Computed values

| formula | system | functional | remark | result |
|---|---|---|---|---|
| Al(CH3)2Cl* → Al(CH3)Cl* + CH3* on F-precovered, Al-terminated RuAl(100) (13.0 F/nm²) | 1.07 nm² cell | optB88-vdW//rev-vdW-DF2 | the same calculation in rev-vdW-DF2 missed its lab check on clean surfaces' barriers; the barrier may be too high, as the path starts above the reactants' lowest state; the surface itself rearranges; the layer rearranges into a higher form than its reference, and a lower one may exist; it binds differently on the clean surface | difference in gas-referenced transition-state energy between the covered and clean surfaces (covered − clean) 0.17 eV |
| MgZnO2 (Pmc21) with 12.5% of the Zn sites occupied by Ce (2.6×10²¹ cm⁻³) | ordered alloy, periodic array of neutral dopants, at the undoped r2SCAN lattice, no spin-orbit coupling | HSE06 on r2SCAN geometries | not checked against measurements | band velocity renormalization v/v_undoped at the Fermi surface (corrected for Brillouin-zone folding) 0.99; Bloch spectral weight of the unfolded band at the Fermi level E_F 83 %; Ce-derived fraction of the band at the Fermi level E_F 9.1 %; wavefunction weight of the undoped band on the replaced atom at k_F 3.9 % |
| Ta at the Σ9 (114)[1-10] symmetric tilt grain boundary in bcc W | substituting on the most open W site, one solute atom per 0.85 nm² | r²SCAN | this method missed its lab check | dopant or impurity segregation energy, bulk W substitutional site as zero (negative if trapped) -0.67 eV |
| bilayer of HfSSe (S-Hf-Se from the bottom) on HfSSe (Se-Hf-S from the bottom) sliding from AcB CaB to AcB AbC stacking | sites lettered from the bottom, anions in capitals | LDA | not checked against measurements; the LDA lacks long-range dispersion | interlayer binding energy per unit area 10.19 meV/Å^2 |
| Si–N bond cleavage in the silicon oxynitride cluster model Si(OSiH3)2(NH2)-NHSiH3 by H3PO4 together with H3O⁺ in aqueous solution | 3 further explicit waters, etchant at 1 mol/L, its parts already together, associative path | PBE0-D3(BJ)/SMD//B3LYP-D4 | this method missed its lab check | free energy of the product complex with respect to the isolated reactants at 25 °C -59.8 kJ/mol |
| O vacancy with added 2 F near the interface of SiO2 on the polar faces of 4H-SiC | 2.6 Å into the amorphous SiO2 from interface 1, the Si face, (0001), of 4H-SiC against SiO2 | HISS | one site in one model; not checked against measurements | binding energy of 2 F relative to free atoms (positive = bound), in charge state 0 before and after 10.39 eV; binding energy (positive if bound) relative to 2 free F atoms (Fermi level at the VBM of 4H-SiC) 8.46 eV; binding energy (positive if bound) relative to 2 free F atoms (Fermi level at mid-gap of 4H-SiC) 10.39 eV; binding energy (positive if bound) relative to 2 free F atoms (Fermi level at the CBM of 4H-SiC) 10.39 eV |
| m-zirconium(IV) oxide | Nb(Zr)-Sc(Zr) pair, charge 0, atom: Sc with 7 O at 2.06 to 2.28 Å, part of the defect | HSE06 ΔSCF on r2SCAN geometries | such values missed their lab check, which had only other elements | Sc 2p binding energy minus that of scandium substituting for zirconium in charge state -1 0.31 eV |
| 2H-tungsten(IV) selenide | N(Se) center, 2H polytype, at the measured lattice, charge 0, C3v symmetry | HSE | - | average N–W bond length over 3 bonds to the defect N 1.998 Å |